Mn₂HfSb₂ (I4/mmm, #139) by HSEsol => magnetic moment 1.53 μB per atom
Mn₂P₂O₇ (P2₁/c, #14) by r2SCAN0 => magnetic moment 0.91 μB per atom
Co₃YSr₂O₈ (I4/mcm, #140) by r2SCAN => magnetic moment 0.00 μB per atom
Np₃Se₄ (I4̄3d, #220), +2.4% uniaxial strain parallel to [001] by r2SCAN => magnetic moment 1.85 μB per atom